{"formula": "tetragonal ScSnTe", "sg": "P4/nmm", "xc": "DFT (PBEsol)", "lowest Γ-point phonon frequency excluding acoustic modes (imaginary reported as negative) [1/cm]": 40.59}
{"formula": "tetragonal In4NAs2Sb", "sg": "I-42m", "case": "at 0.5 GPa", "xc": "r2SCAN meta-GGA", "lowest Γ-point phonon frequency excluding acoustic modes (imaginary reported as negative) [1/cm]": 53.33}
{"formula": "trigonal ZnNbF6", "sg": "P312", "xc": "r2SCAN meta-GGA", "lowest Γ-point phonon frequency excluding acoustic modes (imaginary reported as negative) [1/cm]": 95.60}
{"formula": "trigonal ordered Hf0.75Ti0.25P", "sg": "P3m1", "case": "at 2.5 GPa", "xc": "DFT (PBEsol)", "lowest Γ-point phonon frequency excluding acoustic modes (imaginary reported as negative) [1/cm]": 92.80}